| compound | symmetry | system | method | remark | result |
|---|---|---|---|---|---|
| fluorinated (-111) surface of monoclinic HfO2 with 18.3 F atoms per nm² | - | surface F atom (bonded to Hf; 0.4 Å below the adsorbate-free surface's top heavy atom; one of 2 alike) beside intact adsorbed benzotriazole, areal coverage of 0.76 per square nanometer | r2SCAN ΔSCF on r2SCAN+rVV10 geometries | its lab check passed, but had no case like this; the surface is metastable, as it has a lower form; a bond of the surface opens | E_B(F 1s) (adsorbate-free surface E_vac = 0, calibrated to one experimental line) 691.09 eV |
| H–Si(100)(2×1) with one Si–H bond per dimer atom | - | band of the rock of CH3 bonded to C (the lower in wavenumber of 2 such; 2 modes per cell) at the reacting site after the step Si-H* + Hf(MeCp)2Me(OMe) → Si-Hf(MeCp)2(OMe)* + CH4, cell covering 1.2 square nanometres | r2SCAN+rVV10 | the product may have lower forms | intensity-weighted average harmonic wavenumber 993 cm⁻¹; harmonic frequency of the deuterated isotopologue (D replacing H) 779 cm⁻¹ |
| heavily cadmium-doped BP (F-43m, 1.3×10²¹ dopant atoms/cm³ on 3.12% of the boron sites) | - | non-SOC calculation, ordered array of neutral impurities, host at its undoped r2SCAN lattice constants | TASK on r2SCAN geometries | not checked against measurements; its carriers are neither clearly free nor bound | dopant-induced CB edge shift (host-core reference) 0.087 eV; conduction-band-edge spectral weight after doping 93 %; Cd contribution to the conduction band minimum 2.0 % |
| a-InGaO (In:Ga = 1:5) | - | O atom (bonded to 3 Ga at 1.85 to 1.92 Å), defect-free, melt-quenched sample 8 | r2SCAN meta-GGA | such values missed their lab check; a learned potential made the glass | ¹⁷O quadrupolar coupling constant C_Q 4.72 MHz; electric-field-gradient (EFG) asymmetry η 0.43 |
| Ge(100)-2×1 surface saturated with H–Ge–Ge–OH dimers, all oriented the same way within a row | - | Mo atom (bonded to 2 O and 2 Cl, and to O of the surface) of intact adsorbed MoO2Cl2, areal coverage of 0.78 per square nanometer | r2SCAN+rVV10 | - | bond distance R(Mo–O) 1.70 Å; minimum bond distance r_min(Mo–Cl) 2.28 Å; Mo-Cl bond length (max) 2.33 Å; distance from adsorbate Mo to the bonded surface O atom 2.19 Å; vertical offset Δz from the highest non-H atom of the pre-adsorption surface 0.9 Å |
| hexagonal SiC (4H, P6₃mc) with 1.3×10²¹ Tl atoms/cm³ occupying 2.78% of the Si positions | - | periodically repeated neutral dopants, h site coordinated by 4 C, r2SCAN lattice constants of the pristine host, site symmetry 3m, no SOC | HSE06 on r2SCAN geometries | not checked against measurements | calculated undoped band-gap energy E_g0 3.137 eV |
| gaseous SnMe3(O2CH) | - | name: (formato)trimethyltin | binary-encounter-Bethe (BEB) theory on G0W0 levels//ωB97X-D3(BJ) | this method missed its lab check | peak electron-impact TICS 18.6 Å² |
| CHF3 on freestanding 1L-WS2 | - | molecularly adsorbed at 0.72 per nm² | r2SCAN+rVV10 | - | sum of the net atomic Bader charges over the adsorbate -0.02 e; ΔE_vac on adsorption 0.21 eV |
| reactant complex of the gas-phase reaction Hf(CH3)2Cp2 + Si(OH)(OSiH3)3 → Hf(CH3)2Cp(OH) + Si(OSiH3)3(cyclo[CHCHCHCHCH]) | - | singlet; second reactant: a molecular model of a lone silanol; surface modeled: silica | r2SCAN-D4//ωB97X-D3(BJ) | not checked against measurements | ΔH_298 with respect to the isolated reactants -29.3 kJ/mol |
| F-adsorbed cubic TaN(100) (θ = 15.6 F/nm², initially adsorbate-free surface) | - | reaction F(g) → F(surface), simulation cell with a 0.77 nm² cross-section parallel to the surface | RPBE//r2SCAN+rVV10 | not checked against measurements; a rebuilt layer, which a real surface needn't reach; r2SCAN+rVV10's magnetism here may be an artefact; the slab may be too thin; the starting surface has a lower form | mean differential reaction energy over the range from zero to this coverage -5.23 eV |
| Hf | P63/mmc, No. 194 | chromium hopping between interstitial positions | r2SCAN meta-GGA | not checked against measurements | transition-state solution energy of Cr, highest saddle, vs. elemental bulk Cr 3.12 eV |
| clean Ru(0001) | - | band of the C-O stretch of CO bonded to W (the lower in wavenumber of 2 such; 2 modes per cell) at the reacting site after the step W(CO)6 → W(CO)5* + CO*, cell covering 1.0 square nanometres | rev-vdW-DF2 | the product may have lower forms | mean bond length ⟨r⟩ of the stretching bonds 1.154 Å |
| a-GaZnO (Ga:Zn = 1:1) | - | O atom (bonded to 1 Ga and 2 Zn; 2.92 Å from the defect) at interstitial H (charge +1; as a hydroxyl; nearest metals Zn at 2.4 Å, Zn at 2.5 Å, Zn at 2.5 Å, Ga at 3.0 Å and Zn at 3.0 Å) | r2SCAN meta-GGA | such values missed their lab check; a learned potential made the glass | ¹⁷O quadrupolar coupling constant C_Q 4.96 MHz; electric-field-gradient (EFG) asymmetry η 0.60 |
| vapor-phase ligand metathesis of TaH2(CH3O)3 with SiH4 giving TaH3(CH3O)2 and SiH3OCH3 | - | - | PBE0-D3(BJ) on a saddle from the learned potential OrbMol-v2 | not checked against measurements; DFT didn't confirm this saddle | singlet TS electronic energy with respect to the isolated reactants 6.0 kJ/mol |
| amorphous In-Ga-Zn oxide (In:Ga:Zn = 3:1:1) | - | 12 non-hydroxyl O atoms (those within 4 Å of the defect) at interstitial H (charge +1; as a hydroxyl; nearest metals In at 2.4 Å, Zn at 2.6 Å, In at 2.6 Å, In at 2.9 Å and Ga at 3.0 Å) | r2SCAN meta-GGA | not checked against measurements; a learned potential made the glass; without the cell's charged background, about 0.2 eV higher per unit of positive charge | average defect-induced change in the initial-state O 1s binding energy of the same atoms 0.09 eV |
| NbN | Fm-3m, No. 225 | [100] tensile test under a steady hydrostatic tensile preload of 2 GPa, otherwise free to deform, stress and strain zeroed after preloading | r2SCAN meta-GGA | not checked against measurements; in r2SCAN the structure is unstable, or nearly so, even before it's strained; earlier instabilities weren't tested | ideal tensile strength (first maximum of the true stress) 28.8 GPa; engineering strain at the peak of the tensile stress–strain curve 12.5 % |
| rearranged form of amorphous SiO2 with F | - | one impact of a neutral 5 eV O atom, incident along the normal, aimed at a point 0.1 Å from the highest Si atom, on a line that passes 0.89 Å from F 0.8 Å above the top and 0.10 Å from Si 0.4 Å below the top, slab at 0 K, depths below the host's highest atom, negative above it | r2SCAN molecular dynamics | one trajectory, not a mean; a learned potential made the glass | depth z of the projectile 1.2 fs into the simulation -3.55 Å; depth z of the projectile 9.3 fs into the simulation -2.92 Å; depth z of the projectile 17.7 fs into the simulation -2.30 Å; depth z of the projectile 21.9 fs into the simulation -2.04 Å; depth z of the projectile 30.7 fs into the simulation -1.64 Å; depth z of the projectile 45 fs into the simulation -1.15 Å |
| MoN | Pnma, No. 62 | tantalum hopping between interstitial positions, lattice constants b < c < a | r2SCAN meta-GGA | - | net atomic charge of Ta from Bader analysis, lowest-energy state 2.01 e; Ta magnetic moment in the lowest-energy configuration 0 Bohr magnetons; relaxation volume in the lowest-energy state 25.1 Å³; shortest Ta–N interatomic distance in the most stable configuration 2.13 Å; shortest Ta–Mo interatomic distance in the most stable configuration 2.70 Å |
| β-Si3N4(0001) terminated with 6.0 NH2 and 6.0 NH groups per nm² | - | reaction N-H* + Ni(iPr-amd)2 → N-Ni(iPr-amd)* + HiPr-amd (first ligand exchange; iPr-amd = N,N'-diisopropylacetamidinato), cell cross-section 1.50 nm² parallel to the surface | HSE06-D3(BJ)//r2SCAN+rVV10 | r2SCAN+rVV10 missed its lab check on barriers; a higher saddle may lie on the way; a spin crossing wasn't calculated | energy barrier measured from the adsorbed state 0.55 eV; ΔE_TS with reactants at infinite separation as reference -0.41 eV; activation energy of the reverse reaction starting from the adsorbed products 0.13 eV |
| thermal Mo ALD on Mo(321) with [MoO2(acac)2] as precursor and B2H6 as co-reactant | - | doses: 10 Pa for 2 s then 100 Pa for 10 s, with 5 s purges, acac: acetylacetonate | a mean-field microkinetic model on r2SCAN+rVV10//rev-vdW-DF2 (worse than guessing on published processes) | this model missed its lab check; every site acts as a step edge in the model; the precursor already loosens a ligand as it lands; the model has no sink for the precursor's carbon, so any that stays limits growth; saturation is unsure, as dense layers rebuild the surface; no growth of Mo, with solid B favoured; that may be false, as this functional puts deposition too far uphill | net growth per cycle of molybdenum at a deposition temperature of 200 °C 0.00 atoms/nm²; net growth per cycle of molybdenum at a deposition temperature of 300 °C 0.00 atoms/nm²; net growth per cycle of molybdenum at a deposition temperature of 400 °C 0.00 atoms/nm² |
| HfF4(100) with one added HfF4 unit | - | reaction HfI2* + F* + HI(g) → HfI3* + HF(g) at the added Hf atom (originally bonded to 6 F), simulation cell with a 1.52 nm² cross-section parallel to the surface | RPBE//r2SCAN+rVV10 | not checked against measurements | ligand uptake energy (negative = exothermic) 0.60 eV |
| fluorinated bixbyite Y2O3(111) at a bridging F coverage of 3.1 nm⁻² | - | etch step *YF + HCl(g) → *YF-Cl + H (on 1 O), where Cl is shared with Y and Y (HCl splitting its H-Cl bond), at a site with one Y that starts bonded to O at 2.21, O at 2.27, O at 2.30, O at 2.32, O at 2.34 and F at 2.40 Å, 1.94 nm² cell | r2SCAN+rVV10 | charges from the smooth valence density | net Bader charge on the atoms originating from the gas, with the products adsorbed -0.16 e |
| [Sn(C2H3O2)(H2O)3]⁺(aq) = [Sn(C2H3O2)(OH)(H2O)2](aq) + H⁺(aq) | - | ligand, in any protonation state: acetate | PBE0-D3(BJ)/SMD//B3LYP-D4 with 12 explicit outer waters | the same calculation in ωB97M-V/SMD missed its lab check; the method's mean absolute error on like measurements is 2.2 log units | pKa (25 °C) 3.3 |
| HfZrO4 | Pc | vacancy of Hf, net spin 0 μB at charge 0 and 1 μB at charge -1 | r2SCAN meta-GGA | the same atoms are lower as another defect | configuration-coordinate difference ΔQ between the q = 0 and q = -1 equilibrium geometries 6.14 amu^½ Å; max. atomic displacement, 0/-1 1.04 Å |